1. Cd1 Zr2(001) slab (I4/mmm, #139): r2SCAN meta-GGA surface formation energy 1.37 J/m²
2. CsCl-type ScAl(210) slab: r2SCAN meta-GGA surface formation energy 1.56 J/m²
3. Ir2NbSb (Fm-3m), (211) surface: r²SCAN+rVV10 (remark: perhaps lowered by a distortion) surface formation energy 0.35 J/m²
4. As1 In1(110) slab: GGA-PBE surface formation energy 0.45 J/m² [measured: surface energy = 0.43 J/m² (single crystal, (110) face, indentation)]